Simulation summary

Q: What does revPBE give for In3GaAl2As2Sb4 (Cm)?
A: The computed energy band gap is 0.00 eV.